## K4IBr3 (#65)
r2SCAN+rVV10 results
formation energy: -1.90 eV/atom

## Tl2CeMgSe4 (P2/m)
r2SCAN+rVV10 results
formation energy: -1.23 eV/atom

## orthorhombic BaCl2 (#62)
r2SCAN+rVV10 results
formation energy: -3.03 eV/atom
experiment: formation enthalpy = -855 kJ/mol (298 K)

## Pd5HgAs (#123)
DFT-r2SCAN results
formation energy: -0.33 eV/atom

## Li3Ce2US6 (#12)
DFT-r2SCAN results
formation energy: -1.94 eV/atom

## ZrTe4Cl6 (#2)
r2SCAN+rVV10 results
formation energy: -1.17 eV/atom

## Ba7Cr(BO3)6 (#2)
r2SCAN+U results
formation energy: -2.99 eV/atom

## Cs2UOBr5 (#107)
r2SCAN+U results
formation energy: -2.06 eV/atom

## AcAg(SeO3)2 (R-3)
DFT-r2SCAN results
formation energy: -1.55 eV/atom

## Pt5CuZn6 (#65)
DFT-r2SCAN results
formation energy: -0.55 eV/atom

## Co3Cr(PO4)4 (#6)
r2SCAN+U results
formation energy: -2.04 eV/atom

## Ca2Cr2N3 (C2/m)
DFT-r2SCAN results
formation energy: -0.89 eV/atom